Computed values

[PET-MAD-S 1.6 (machine-learned potential)] hexagonal BaAg2Ga3 intermetallic (#191): K0 = 58 GPa
[rVV10] RuB (P-6m2): cell volume per atom = 10 Å^3/atom
[r²SCAN] monoclinic calcium gallium aluminum sulfide CaGaAlS4 (#15), zinc-for-gallium substitution, 1 in every 6 substituted: M_tot per cell = 1 Bohr magnetons, highest spin moment of any atom = 0.152 Bohr magnetons
[r²SCAN] cubic indium gallium antimonide InGa3Sb4 (#221) (remark: doubtful: the cell and its end members may not have kept one structure): alloy formation enthalpy from the Fm-3m parent compounds InSb and GaSb = 26.52 meV/atom
[r²SCAN] monoclinic potassium strontium cadmium oxide K2SrCd2O4 (#12): calculated minimum direct band gap = 1.790 eV
[LDA] hexagonal BaPtZn intermetallic (#194), aluminum-for-zinc substitution, doped with 6.25% aluminum: average DOS within approximately ±0.4 eV of the Fermi level = 0.413 states/eV per atom
[PBEsol+SOC] monoclinic Fe2Co2Al7 intermetallic (#12): average DOS within approximately ±0.4 eV of the Fermi level = 0.607 states/eV per atom, highest spin moment of any atom = 0.932 Bohr magnetons, maximum absolute site-resolved orbital moment m_orb = 0.029 Bohr magnetons
[PBEsol+DMFT] cubic iron cobalt gallium silicide FeCoGaSi (#216): maximum long-time d-shell magnetic moment in the paramagnetic phase = 0.310 Bohr magnetons, largest instantaneous d-electron local moment = 1.638 Bohr magnetons, effective mass enhancement = 1.484